Relaxed structures from a DFT study of CoCp(CO)2 adsorbed on Mo(110), with half a layer of O in threefold hollows (2×1)

They can include metastable forms and reference structures, such as a clean host or a free molecule. Learned potentials proposed many of the starting structures, and made any amorphous part.

A slab (C7CoH5Mo64O10), relaxed in r2SCAN+rVV10 with the first 32 atoms held:
87
Lattice="10.8912 0 0 -3.6304 10.2683 0 0 0 29" pbc="T T F"
Mo 0.908 1.284 5
Mo 3.63 1.284 5
Mo 6.353 1.284 5
Mo 9.076 1.284 5
Mo 0 3.851 5
Mo 2.723 3.851 5
Mo 5.446 3.851 5
Mo 8.168 3.851 5
Mo -0.908 6.418 5
Mo 1.815 6.418 5
Mo 4.538 6.418 5
Mo 7.261 6.418 5
Mo -1.815 8.985 5
Mo 0.908 8.985 5
Mo 3.63 8.985 5
Mo 6.353 8.985 5
Mo 0 0 7.223
Mo 2.723 0 7.223
Mo 5.446 0 7.223
Mo 8.168 0 7.223
Mo -0.908 2.567 7.223
Mo 1.815 2.567 7.223
Mo 4.538 2.567 7.223
Mo 7.261 2.567 7.223
Mo -1.815 5.134 7.223
Mo 0.908 5.134 7.223
Mo 3.63 5.134 7.223
Mo 6.353 5.134 7.223
Mo -2.723 7.701 7.223
Mo 0 7.701 7.223
Mo 2.723 7.701 7.223
Mo 5.446 7.701 7.223
Mo 9.063 1.31 9.413
Mo 2.704 3.853 9.435
Mo 5.456 3.884 9.448
Mo 8.157 3.873 9.415
Mo 1.802 6.437 9.45
Mo 7.243 6.423 9.398
Mo -1.83 8.976 9.443
Mo 6.32 8.987 9.393
Mo 0.907 1.274 9.483
Mo 3.63 1.28 9.469
Mo 6.344 1.317 9.5
Mo 0.008 3.85 9.486
Mo -0.904 6.422 9.474
Mo 4.507 6.437 9.487
Mo 0.899 9.002 9.487
Mo 3.606 9.022 9.491
Mo 10.769 0.077 11.59
Mo 4.467 2.693 11.608
Mo 9.9 2.65 11.624
Mo 3.549 5.231 11.627
Mo 8.967 5.186 11.612
Mo 8.021 7.769 11.563
Mo 7.279 2.529 11.673
Mo 1.846 2.55 11.749
Mo 0.922 5.075 11.692
Mo 6.376 5.095 11.67
Mo -0.033 7.636 11.697
Mo 2.638 7.737 11.722
Mo 5.464 7.665 11.665
Mo 4.54 10.245 11.664
Mo -0.957 10.178 11.767
Mo 5.292 0.071 11.894
O 1.181 0.863 12.832
O 0.399 3.479 12.845
O 5.931 3.507 12.823
O -0.519 5.998 12.806
O 4.951 6.03 12.812
O -1.542 8.476 12.817
O 4.189 8.643 12.831
O 6.927 0.971 12.89
C 3.894 1.198 13.208
O 3.375 2.384 13.43
C 1.51 8.84 13.457
O 1.929 7.726 13.81
Co 0.436 10.056 14.289
H -2.131 9.371 15.235
C -1.148 9.631 15.593
H 2.402 1.589 15.652
H -0.105 7.663 15.656
C 2.965 0.683 15.81
C -0.077 8.731 15.809
C 4.34 0.604 16.171
C 1.078 9.498 16.163
H 2.067 9.104 16.339
H 5 1.439 16.35

A slab (C7CoH5Mo64O10), relaxed in r2SCAN+rVV10 with the first 32 atoms held:
87
Lattice="10.8912 0 0 -3.6304 10.2683 0 0 0 29" pbc="T T F"
Mo 0.908 1.284 5
Mo 3.63 1.284 5
Mo 6.353 1.284 5
Mo 9.076 1.284 5
Mo 0 3.851 5
Mo 2.723 3.851 5
Mo 5.446 3.851 5
Mo 8.168 3.851 5
Mo -0.908 6.418 5
Mo 1.815 6.418 5
Mo 4.538 6.418 5
Mo 7.261 6.418 5
Mo -1.815 8.985 5
Mo 0.908 8.985 5
Mo 3.63 8.985 5
Mo 6.353 8.985 5
Mo 0 0 7.223
Mo 2.723 0 7.223
Mo 5.446 0 7.223
Mo 8.168 0 7.223
Mo -0.908 2.567 7.223
Mo 1.815 2.567 7.223
Mo 4.538 2.567 7.223
Mo 7.261 2.567 7.223
Mo -1.815 5.134 7.223
Mo 0.908 5.134 7.223
Mo 3.63 5.134 7.223
Mo 6.353 5.134 7.223
Mo -2.723 7.701 7.223
Mo 0 7.701 7.223
Mo 2.723 7.701 7.223
Mo 5.446 7.701 7.223
Mo 0.892 1.274 9.443
Mo 9.043 1.286 9.393
Mo 8.155 3.877 9.413
Mo 1.797 6.42 9.435
Mo 7.25 6.44 9.415
Mo 4.548 6.451 9.448
Mo 0.894 9.005 9.45
Mo 6.335 8.991 9.398
Mo 3.621 1.3 9.487
Mo 6.329 1.321 9.491
Mo 0 3.841 9.484
Mo 2.723 3.847 9.469
Mo 5.437 3.884 9.5
Mo -0.899 6.417 9.486
Mo -1.811 8.989 9.474
Mo 3.6 9.004 9.487
Mo 10.744 0.067 11.564
Mo 9.861 2.645 11.59
Mo 8.993 5.217 11.624
Mo 3.559 5.26 11.608
Mo 2.642 7.798 11.627
Mo 8.059 7.753 11.612
Mo 5.361 0.037 11.722
Mo 7.263 2.543 11.663
Mo 0.939 5.117 11.749
Mo 6.372 5.096 11.673
Mo 0.015 7.642 11.693
Mo 5.469 7.662 11.67
Mo -0.941 10.203 11.697
Mo 4.557 10.232 11.665
Mo 1.766 2.477 11.767
Mo 4.386 2.637 11.892
O 1.181 0.775 12.818
O 6.913 0.942 12.831
O 0.273 3.429 12.832
O -0.509 6.046 12.845
O 5.024 6.074 12.823
O -1.426 8.565 12.806
O 4.044 8.598 12.812
O 6.019 3.538 12.89
C 2.985 3.764 13.204
O 2.467 4.95 13.429
C 4.233 1.138 13.457
O 4.656 0.025 13.812
Co 3.161 2.355 14.287
H 0.613 1.624 15.254
C 1.592 1.911 15.604
H 1.463 4.136 15.635
H -0.952 10.236 15.687
C 2.683 1.038 15.826
C 2.046 3.244 15.802
C 3.823 1.835 16.165
C 3.424 3.201 16.158
H 4.821 1.465 16.342
H 4.066 4.052 16.323
